Compound & Case & Theory & Result \\
\hline
gaseous Mo(N2)⁺ & sextet, cation of: (dinitrogen)molybdenum & ωB97X-D3(BJ) & Mo–N distance (center to ligand) 2.247 angstrom \\
the transition state of the gas-phase protolysis Mo(N(CH3)2)4 + HCl → Mo(N(CH3)2)3Cl + HN(CH3)2 & singlet path & ωB97X-D3(BJ) & breaking molybdenum–nitrogen bond distance 1.93 angstrom; bond order (Mayer) of the Mo–N bond undergoing cleavage 0.95; breaking hydrogen–chlorine bond distance 1.28 angstrom; bond order (Mayer) of the H–Cl bond undergoing cleavage 0.98; forming Mo–Cl bond length 4.71 angstrom; forming-bond Mo-Cl Mayer BO 0.00 \\
gaseous Mo(NtBu)2(OEt)2 & - & PBE0-D3(BJ) & Mo-N internuclear separation (center-ligand) 1.729 angstrom; Mo-O internuclear separation (center-ligand) 1.889 angstrom; q(Mo) of the central atom, IAO 1.54 e; Q$_{Bader}$ of the central Mo 2.45 e \\
gaseous Mo(NtBu)2Et2 & - & PBE0-D3(BJ) & Mo-N internuclear separation (center-ligand) 1.729 angstrom; Mo-C internuclear separation (center-ligand) 2.124 angstrom; q(Mo) of the central atom, IAO 1.29 e; Q$_{Bader}$ of the central Mo 2.07 e \\
gaseous Mo(NtBu)(OH) & name: (tert-butylimido)(hydroxo)molybdenum & ωB97X-D3(BJ) & r(Mo-N) 1.727 angstrom; r(Mo-O) 1.917 angstrom; N-Mo-O bond angle 156 deg \\
gas-phase reaction Mo(MeCp)(CO)2(NO) + Si(NH2)4 → Mo(NH2)(CO)2(NO) + Si(NH2)3(cyclo[C(CH3)CHCHCHCH]) & second reactant: a molecular model of an amino group; surface modeled: silicon nitride & ωB97X-D3(BJ) & interatomic distance R(Mo-N) of the newly created bond in the first product 1.99 angstrom; Mayer bond order of the new Mo-N bond in the first product 0.86; Hirshfeld charge of Mo in the first product 0.50 e; length of the newly formed Si–C bond in the second product 1.92 angstrom; Si-C Mayer BO (bond formed, product 2) 0.86; q(Si) (Hirshfeld, second product) 0.45 e \\
gaseous Mo(NMe2)6 & - & PBE0-D3(BJ) & Mo-N internuclear separation (center-ligand) 2.020 angstrom; q(Mo) of the central atom, IAO 1.50 e; Q$_{Bader}$ of the central Mo 2.44 e \\
the gas-phase ligand exchange MoH2Cp2 + SiH3N(CH3)2 → MoH(N(CH3)2)Cp2 + SiH4 & - & ωB97X-D3(BJ) & interatomic distance R(Mo-N) of the newly created bond in the first product 2.06 angstrom; Mayer bond order of the new Mo-N bond in the first product 0.84; Hirshfeld charge of Mo in the first product 0.48 e; length of the newly formed Si–H bond in the second product 1.48 angstrom; Si-H Mayer BO (bond formed, product 2) 0.96; q(Si) (Hirshfeld, second product) 0.29 e \\